Computed values

| formula | space group | system | functional | surface formation energy [J/m2] |
|---|---|---|---|---|
| Ta2Os(1 0 3) surface | No. 139 | - | r2SCAN | 2.62 |
| Ta3Ga2C2 | P-3m1 | (01-13) surface | r2SCAN | 1.69 |